{"compound": "orthorhombic Ga2ZnAgMg", "space_group": "Cmcm, no. 63", "method": "r²SCAN", "states at the Fermi level [per eV per atom]": 0.27}